Computed values

amorphous HfO₂ surface with an OH density of 6.7 nm⁻², bis(2,4-dimethylpentadienyl)ruthenium adsorbed, 1.19 nm² periodic slab model | r2SCAN+rVV10 (remark: one patch of a glass that a learned potential made) | d(C_ads–Hf_surf), shortest 3.06 angstrom | net Bader charge of the adsorbed molecule 0.03 e
HfSiO4 (I41/amd), vacancy of Hf, net spin 0 μB at charge 0 and 1 μB at charge -1 | hybrid DFT (HSE06) (remark: a lower electronic state was found; one charge is never the lowest (negative U); such energies were too low in their lab check) | classical (Franck-Condon) emission energy for radiative electron capture at charge 0 0.68 eV | vertical excitation energy from the VBM to the defect level, initial charge state 0 6.56 eV
an S vacancy near the interface of amorphous SiO2 on monolayer MoS2, 1.5 Å into the monolayer MoS2 from interface 2, at a site bonded to 3 Mo, Fermi level at the VBM of monolayer MoS2, against orthorhombic S8 | HSE06+D3(BJ) (remark: one site in one model; not converged with the cell's size; not checked against measurements) | formation energy (q = 0) 3.38 eV | formation energy (q = -2) 6.94 eV
clean (100)-oriented TiN surface, MoCl5 adsorbed on a full inhibitor layer of 1,3-dimethylimidazol-2-ylidene (bound by IMe → C5H7N2* + ½ H2; 3.4 per nm²), lateral cell area 1.78 nm², under 10 Pa of gas | transition-state theory on rev-vdW-DF2//r2SCAN+rVV10 (remark: not checked against measurements; with estimated vibrations) | log₁₀ of the equilibrium fractional surface coverage of the undissociated molecule at 400 °C, reactions excluded 0.0
w-Al₀.₆₇Sc₀.₃₃N:Y with Y at 16.7% of cation sites, zero pressure, one Al₂₄Sc₁₆Y₈N₄₈ SQS | r2SCAN+rVV10 (remark: this method missed its lab check) | kt² 26.9 %
bare Mo(110) slab, C atom (bonded to 3 H and C) of intact adsorbed Si(nPr)Cl3, at a coverage of 0.89/nm² | r2SCAN ΔSCF on r2SCAN+rVV10 geometries (remark: not checked against measurements; at best metastable, as a reacted form is lower) | core-level C 1s binding-energy shift (relative to C bonded to 3 H and C in gaseous Si(nPr)Cl3, after adding the adsorbate-free surface's work function) -1.27 eV | initial-state part of the C 1s shift (relative to C bonded to 3 H and C in gaseous Si(nPr)Cl3, after adding the adsorbate-free surface's work function) 0.66 eV | final-state (screening) part of the C 1s shift (relative to C bonded to 3 H and C in gaseous Si(nPr)Cl3, after adding the adsorbate-free surface's work function) -1.93 eV
cubic Co (Fm3̄m, cubic), complex formed by two interstitial oxygen atoms, 3.66 Å pair in a 108-site cell, 6 Co in the first shell of each O, 1 host atom common to both | DFT (r2SCAN) | O magnetic moment 0.14 μB
gaseous RhCp(PF3), name: (cyclopentadienyl)(trifluorophosphine)rhodium | ωB97X-D3(BJ) (remark: a ground state's spin is unsure) | Hirshfeld atomic charge of Rh 0.17 e | Hirshfeld charge of the cyclopentadienyl ligand -0.07 e | PF3 ligand charge (Hirshfeld) -0.09 e
reaction CHCC* → CH* + C2* on Mo/Si-terminated tetragonal MoSi2(110) | r2SCAN+rVV10//rev-vdW-DF2 (remark: not checked against measurements) | energy change of the surface reaction, each species adsorbed on its own -1.11 eV
a-InGaZnO (In:Ga:Zn = 1:3:2), Ga atom (bonded to 4 O at 1.79 to 1.87 Å), pristine structure from quench run 2 | r2SCAN with semicore states (remark: such values missed their lab check; a learned potential made the glass) | NQCC C_Q for Ga-71 16.5 MHz
Nb–Pt pair (neutral atoms, isolated), lowest state found, E(AB) − E(A) − E(B) | scalar-relativistic MP2 (remark: not checked against measurements; lacks spin-orbit coupling, which matters here; far from CCSD(T), as second order isn't enough) | interaction energy at a separation of 1.6 Å 6.684 eV | interaction energy at a separation of 1.8 Å -2.387 eV
interstitial H near the interface of nitrided SiO2 on 4H-SiC(11-20), 3.8 Å into the amorphous SiO2 from interface 2, bonded to 1 N at charge +1, bonded to 1 Si at charge -1 | hybrid DFT (HSE06) (remark: one site in one model; one charge is only metastable; its depth differs with its charge; this method missed its lab check) | ε(+1/0) − E_VBM, 4H-SiC 4.01 eV | thermodynamic charge-transition level ε(+1/0) below the conduction-band minimum of 4H-SiC -0.87 eV | +1/0 CTL referenced to the VBM of amorphous SiO₂ 6.59 eV | (+1/0) charge transition level below the CBM of amorphous SiO₂ 0.89 eV
a-InGaZnO (In:Ga:Zn = 3:1:1), O atom (bonded to 3 In; 3.76 Å from the defect) at interstitial H (charge +1; as a hydroxyl; nearest metals In at 2.6 Å, In at 2.7 Å, Zn at 2.9 Å, In at 2.9 Å and In at 3.1 Å) | DFT (r2SCAN) (remark: such values missed their lab check; a learned potential made the glass) | NQCC C_Q for ¹⁷O 5.00 MHz | asymmetry ηQ of the quadrupole coupling tensor 0.59
non-polar orthorhombic (Pbcn) HfO2 with Sc on 6.25% of the cation sites, compensating vacancies on 1.56% of the O sites and uncompensated vacancies on 3.12% of the O sites, zero pressure, one Hf₃₀Sc₂O₆₁ SQS | HSE06 on r2SCAN+rVV10 geometries (remark: not checked against measurements) | theoretical VBM–CBM gap (counting any defect levels) 2.07 eV
pre-reactive complex for the protonolysis reaction TiBr₄ + CH₃OH → Ti(CH₃O)Br₃ + HBr in the gas phase, in the singlet electronic state | ωB97M-V//ωB97X-D3(BJ) (remark: not checked against measurements) | enthalpy at 298 K with respect to the infinitely separated reactants -46.7 kJ mol⁻¹
octafluorocyclobutane adsorbed on bare Ge(100), with buckled dimers (p(2×2)), adsorbed without dissociation, 0.78/nm² | r2SCAN+rVV10 (remark: this method missed its lab check) | electronic adsorption energy ΔE_ads, exothermic negative -0.42 eV
w-AlN:In with In at 33.3% of cation sites, zero pressure, one Al₃₂In₁₆N₄₈ SQS | DFT (r2SCAN) | piezoelectrically stiffened longitudinal sound velocity along the c axis 8.45 km/s
wz-CoO(0001) with 5.7 bridging OH nm⁻², as a model of the native oxide on cobalt, reaction O-H* + HfCp(OMe)3 → O-Hf(OMe)3* + CpH (HfCp(OMe)3 = (cyclopentadienyl)trimethoxohafnium), 1.40 nm² periodic slab model | r2SCAN+rVV10 (remark: other bonds change too) | interatomic distance across the newly formed Hf–O bond in the relaxed product 1.89 angstrom
ferroelectric LiNbO₃ (R3c, rhombohedral), carbon substituting for oxygen (C_O) | r2SCAN with HSE06 band edges (remark: a further charge may be stable) | maximum stable charge state 4 e | lowest stable defect charge state -2 e
orthorhombic V₃CP (Cmcm, orthorhombic), geometry optimized at the r²SCAN level, axis convention a < c < b | r2SCAN + Boltzmann transport with a constant mean free path (remark: this method missed its lab check; so anisotropic that a polycrystal's value can lie far from the mean) | Hall carrier density at 295 K from the absolute value of the average Hall coefficient 3.06 ×10²² cm⁻³ | Hall mobility μH at 295 K per nanometer of mean free path 1.78 cm²/Vs
tetragonal WSi₂ (I4/mmm, tetragonal), 1/2[11̄1](110) slip, cut at d = 2.20 Å, normal strain ε⊥ = −3% (tension positive), with the work term of the constant normal stress included | LDA on r2SCAN geometries (remark: not checked against measurements) | unstable SFE with both in-plane and out-of-plane relaxation 2261 mJ/m²
low-cristobalite SiO₂(101) with 4.9 single silanol groups per square nanometre, reaction O-MoCl4* + N2H4 → O-MoCl3(NHNH2)* + HCl (co-reactant's ligand exchange; following O-H* + MoCl5 → O-MoCl4* + HCl; the grafted Mo is bonded to one O of the surface), 1.63 nm² simulation cell | HSE06-D3(BJ)//r2SCAN+rVV10 with a ωB97M-V cluster correction (remark: not checked against measurements) | binding energy before reaction (negative if bound) -1.67 eV
bare TiN(100) versus amorphous Al₂O₃ with 7.2 OH per nm², initial uptake of bis(ethylbenzene)molybdenum after the inhibitor (dimethylamino)trimethylsilane (100 Pa; a layer with a one-molecule gap in each cell wherever it stays), p_precursor = 10 Pa | transition-state theory on optB88-vdW//r2SCAN+rVV10 (no better than guessing on published processes) (remark: r2SCAN+rVV10 missed its lab check on sticking probabilities; first steps on ideal surfaces, not a film's selectivity; one patch of a glass that a learned potential made; the limits are for a further step that takes 1 s or no time; the slab has a lower form; this approach missed its lab check on selectivity) | lower limit of lg(r_TiN(100)/r_Al₂O₃) at 150 °C 7.0 | upper limit of the base-10 logarithm of the uptake rate on TiN(100) relative to Al₂O₃ at 150 °C 19.1
w-AlN:Sc with Sc at 4.17% of cation sites, zero pressure, one Al₄₆Sc₂N₄₈ SQS | DFT (PBEsol) | ε⊥(0) relative to c at fixed strain 8.48 | εzz (static, z ∥ c) at constant strain 10.19
the gas-phase dissociation Ta(NtBu)H → TaH + NtBu | CCSD(T)//ωB97X-D3(BJ) (remark: not checked against measurements; a ground state's spin is unsure; lacks the spin-orbit correction) | bond dissociation energy (BDE) at 0 K 6.28 eV
a regular O atom near the interface of amorphous HfO2 on amorphous InGa3Zn2O8, 2.0 Å into the amorphous HfO2 from interface 2, total charge +1, reaction: O-H → H on another O, sought towards the channel's middle | HISS (remark: one path at one site in one model; not checked against measurements) | energy barrier from the initial state to the transition state 1.06 eV | back-reaction barrier, Eb,rev 0.60 eV | reaction energy, ΔE 0.46 eV
bare Ru(0001) slab, Si atom (in C2H6Si; bonded to 2 C, and to 3 Ru of the surface) of the adsorbed product of the step SiMe3* → SiMe2* + Me* (earlier: SiMe3(NMe2) dissociates at its bond to NMe2), at a coverage of 0.99/nm² | PBEsol ΔSCF on r2SCAN+rVV10 geometries (remark: its lab check passed, but had no case like this; the product may have lower forms) | Si 2p3/2 XPS peak position on a Fermi-referenced binding-energy scale calibrated with one measured line 99.25 eV
I–Cs pair (neutral atoms, isolated), best candidate found for the electronic ground state | scalar-relativistic r2SCAN | energy of the next electron configuration found above the lowest at 1.2 Å separation 0.59 eV | energy of the next electron configuration found above the lowest at 1.3 Å separation 0.54 eV | energy of the next electron configuration found above the lowest at 1.4 Å separation 0.05 eV | energy of the next electron configuration found above the lowest at 1.5 Å separation 0.44 eV | energy of the next electron configuration found above the lowest at 1.6 Å separation 0.55 eV | energy of the next electron configuration found above the lowest at 2 Å separation 0.90 eV
monoclinic HfZrO₄ (P2₁, monoclinic), zinc in an interstitial position (Znᵢ), ordered compound, μi set to the pure elements | hybrid DFT (HSE06) (remark: a lower state may be missing; not checked against measurements) | defect formation energy E^f for a mid-gap Fermi level 2.88 eV | favoured charge state with the Fermi energy at the middle of the band gap 2 e | defect formation energy at the valence band maximum (q = +2) -2.87 eV | defect formation energy at the valence band maximum (q = 0) 5.86 eV
F-43m SiGe with [P_Si] = 1.5×10²¹ cm⁻³ (6.25% of Si sites), ordered alloy, neutral dopants in a periodic supercell, undoped r2SCAN lattice parameters | DFT (r2SCAN) (remark: the same calculation in HSE06 missed its lab check) | spin–orbit coupling (SOC) correction to the optical mass for rigid-band filling of the pure host to the same electron density 0.0 %
germanium-doped tetragonal-phase Hf₀.₅Zr₀.₅O₂ (P42/nmc), doping level 6.25% of cation sites, in-plane cell vectors of the polar phase's (111) plane scaled by +2% biaxial strain, own orientation of lowest energy, one special quasi-random Hf₁₅Zr₁₅Ge₂O₆₄ cell | DFT (r2SCAN) (remark: not checked against measurements; the tetragonal cell is distorted, and is tetragonal only on average) | shortest axis of the pseudocubic unit cell 5.069 angstrom | intermediate edge length of the pseudocubic cell 5.131 angstrom | largest of the three pseudocubic cell lengths 5.253 angstrom
HfBr3 adsorbed on Si-terminated HfSi(210) (axes b < c < a) | rev-vdW-DF2 (remark: this method missed its lab check on binding energies) | free energy of adsorption with harmonic vibrational contributions at 200 °C and 10 Pa -2.59 eV | free energy of adsorption with harmonic vibrational contributions at 300 °C and 10 Pa -2.31 eV | free energy of adsorption with harmonic vibrational contributions at 400 °C and 10 Pa -2.03 eV